{"formula": "orthorhombic La3InS6", "sg": "Cmc21", "xc": "r2SCAN+rVV10", "incompressibility [GPa]": 62}
{"formula": "tetragonal SrCa2LaPd", "sg": "P4/mmm", "xc": "r2SCAN", "incompressibility [GPa]": 29}